Relaxed structures from a DFT study of B on Si's site next to N on O's site in Si2N2O (Cmc21)

They can include metastable forms, forms that only their symmetry keeps from distorting, and reference structures, such as a clean host or a free molecule. Many lattices were held, and may come from another functional. Learned potentials proposed many of the starting structures, and made any amorphous part.

A supercell with the defect (1 B, 65 N, 31 O and 63 Si atoms, charge -1, net moment 1 μB), relaxed in HSE06:
160
Lattice="4.4423 8.2515 -9.7118 -4.4423 -8.2515 -9.7118 -13.327 -2.7505 0" pbc="T T T"
N -1.948 -0.684 -18.67
Si -11.747 -3.58 -16.982
Si -10.463 -0.828 -16.99
Si -7.307 -0.797 -17.003
Si -1.574 -0.823 -16.997
O -13.326 -3.891 -16.757
O -8.884 -1.125 -16.762
N -6.928 0.708 -16.26
N -11.365 -2.079 -16.22
N -6.4 -2.058 -16.241
N -2.487 -2.074 -16.24
N -1.955 0.682 -16.242
Si -7.306 -4.673 -14.567
Si -6.019 -1.916 -14.57
Si -2.867 -1.925 -14.568
Si -10.461 0.826 -14.57
Si -7.304 0.842 -14.591
Si -1.572 0.825 -14.571
Si -10.459 -4.675 -14.54
Si -11.746 -1.94 -14.542
O -8.879 -4.36 -14.335
O -4.442 -1.606 -14.335
O -8.885 1.147 -14.348
O 0.003 1.135 -14.333
N -10.84 -6.165 -13.765
N -11.364 -3.436 -13.772
N -6.395 -3.423 -13.811
N -2.496 -3.435 -13.814
N -10.835 -0.677 -13.809
N -6.933 -0.666 -13.819
N -1.949 -0.682 -13.811
N -6.394 2.074 -13.806
N -2.486 2.069 -13.806
Si -10.461 -6.28 -12.066
Si -7.322 -6.323 -12.138
Si -11.718 -3.615 -12.073
Si -6.034 -3.579 -12.132
Si -2.879 -3.578 -12.142
Si -10.467 -0.832 -12.135
Si -7.313 -0.816 -12.147
Si -1.559 -0.83 -12.139
Si -6.013 1.926 -12.139
Si -2.861 1.921 -12.135
Si -1.576 4.682 -12.137
Si 1.575 4.675 -12.139
O -8.884 -6.667 -11.91
O -13.321 -3.896 -11.9
O -4.454 -3.889 -11.903
O -8.886 -1.128 -11.907
O -4.438 1.609 -11.898
O -0.001 4.365 -11.902
N -15.293 -7.579 -11.387
N -11.384 -7.566 -11.378
N -6.957 -4.816 -11.382
N -11.38 -2.066 -11.387
N -6.403 -2.063 -11.387
N -2.5 -2.069 -11.388
N -10.836 0.682 -11.384
N -6.932 0.685 -11.378
N -1.94 0.679 -11.381
N -6.39 3.432 -11.378
N -2.489 3.432 -11.381
N 1.952 6.182 -11.384
N -10.835 -4.822 -11.26
Si -16.199 -10.179 -9.708
Si -14.91 -7.429 -9.715
Si -11.751 -7.37 -9.711
Si -6.024 -7.421 -9.714
B -10.521 -4.71 -9.69
Si -7.423 -4.682 -9.708
Si -11.717 -1.998 -9.707
Si -6.043 -1.931 -9.711
Si -2.881 -1.925 -9.716
Si -10.465 0.809 -9.711
Si -7.315 0.831 -9.707
Si -1.547 0.82 -9.71
Si -6.015 3.576 -9.706
Si -2.859 3.579 -9.709
Si 1.575 6.324 -9.712
Si -1.58 6.35 -9.709
O -13.344 -7.123 -9.48
O -4.446 -7.118 -9.473
O -4.461 -1.633 -9.473
O -8.891 1.145 -9.475
O 0.026 1.108 -9.46
O -4.437 3.881 -9.469
O 0.001 6.642 -9.475
N -9.061 -4.527 -9.328
N -11.369 -8.9 -8.958
N -6.94 -6.183 -8.961
N -10.877 -6.099 -8.992
N -11.346 -3.515 -9.011
N -6.469 -3.425 -8.961
N -2.501 -3.433 -8.961
N -10.827 -0.702 -8.961
N -1.966 -0.68 -8.957
N -2.465 2.075 -8.956
N -1.958 4.837 -8.954
N 1.947 4.813 -8.957
N -15.291 -8.933 -8.949
N -6.936 -0.67 -8.945
N -6.399 2.075 -8.944
N -6.928 4.821 -8.945
Si -10.452 -6.284 -7.348
Si -7.332 -6.327 -7.294
Si -11.724 -3.608 -7.349
Si -6.05 -3.579 -7.298
Si -2.884 -3.578 -7.292
Si -10.461 -0.839 -7.291
Si -7.31 -0.817 -7.271
Si -1.558 -0.835 -7.291
Si -6.011 1.927 -7.273
Si -2.855 1.924 -7.287
Si -1.579 4.688 -7.284
Si 1.573 4.671 -7.285
O -13.314 -3.897 -7.067
O -4.465 -3.882 -7.082
O -4.432 1.614 -7.059
O -8.894 -6.672 -7.047
O -8.883 -1.123 -7.031
O -0.004 4.37 -7.046
N -11.373 -2.091 -6.551
N -15.3 -7.574 -6.526
N -10.832 -4.821 -6.52
N -6.937 -4.829 -6.52
N -6.402 -2.072 -6.524
N -2.49 -2.074 -6.531
N -10.843 0.672 -6.531
N -6.919 0.685 -6.505
N -1.946 0.674 -6.53
N -6.393 3.427 -6.508
N -2.485 3.433 -6.528
Si -10.457 -4.677 -4.864
Si -7.311 -4.677 -4.853
Si -11.749 -1.939 -4.88
Si -6.021 -1.922 -4.854
Si -2.867 -1.924 -4.86
Si -10.458 0.82 -4.86
Si -1.571 0.826 -4.859
Si -7.299 0.842 -4.828
O -8.883 -4.363 -4.604
O -4.443 -1.61 -4.625
O -8.885 1.142 -4.62
O 0.006 1.136 -4.629
N -11.371 -3.432 -4.099
N -6.393 -3.429 -4.097
N -2.492 -3.429 -4.099
N -10.837 -0.689 -4.109
N -6.932 -0.678 -4.092
N -1.95 -0.68 -4.101
N -2.484 2.073 -4.1
Si -11.751 -3.578 -2.431
Si -10.463 -0.831 -2.435
Si -7.311 -0.812 -2.418
Si -1.574 -0.823 -2.429
O -13.326 -3.897 -2.194
O -8.888 -1.143 -2.196
N -11.377 -2.074 -1.668
N -6.397 -2.066 -1.668
N -1.946 0.683 -1.676
